DFT results

With PET-OMAD-S (machine-learned potential), we obtain for Sr<sub>2</sub>AuGe (Amm2) a volume of 29 Å³/atom.
Calculations on full-Heusler Ba<sub>2</sub>AuSb with LDA yield a formation energy of -0.9 eV/atom.
Calculations on CsRbAgCl<sub>7</sub> (I-4m2) with PBEsol (remark: doubtful: the cell and its end members may not have kept one structure) yield an energy of mixing from Cs2AgCl7 and Rb2AgCl7 in the I4/mmm structure of 0.431 meV/atom.
Calculations on TiBC (P6<sub>3</sub>/mmc) with PBEsol yield a lowest optical phonon at the zone centre (negative if imaginary) of 177.4 cm⁻¹, a resistivity from phonons at 300 K (in the basal plane) of 25.48 μΩ cm, a resistivity from phonons at 300 K (along c) of 23.06 μΩ cm, an electron-phonon coupling constant λ of 1.280 and an electrons' mean free path at 300 K of 2.721 nm.
With HSE06, we obtain for La<sub>2</sub>GaNiB<sub>2</sub>N<sub>2</sub> (P-4m2) a calculated band gap of 0.0 eV.
Calculations on Ir4Cu3 (R3) (at 20 GPa) with r2SCAN+SOC yield a volume of 12 Å³/atom.
With PET-MAD-S 1.6 (machine-learned potential), we obtain for NiPdAg<sub>2</sub>O<sub>4</sub> (P2/m) (biaxially strained by -1% in the (001) plane) (remark: without LO-TO splitting) a highest zone-center phonon of 677 cm-1.
With mBEEF, we obtain for TiAu<sub>4</sub> (I4/m) a volume of 16 Å³/atom.
Calculations on InGa<sub>4</sub>AsBi<sub>4</sub> (R3m) with OFR2 (remark: doubtful: it includes the strain energy of another functional's geometry) yield a formation energy of 0.0 eV/atom.
Calculations on Ga<sub>2</sub>B<sub>4</sub>As<sub>3</sub>Sb<sub>3</sub> (P3m1) with PBEsol yield a formation energy of 0.2 eV/atom.
With r²SCAN, we obtain for ZnIn<sub>4</sub>N<sub>4</sub>S (R3m) (biaxially strained by +2% in the (0001) plane) a lattice constant a of 3.648 Å, a lattice constant c of 43.58 Å, a density of 6.080 g/cm³, a mean distance to the nearest neighbour of 2.160 Å, a shortest distance from N to its first shell of neighbours of 1.955 Å and a longest distance from N to its first shell of neighbours of 2.197 Å.
Calculations on TiVCSi (Pmm2) with r²SCAN yield a volume of 13 Å³/atom.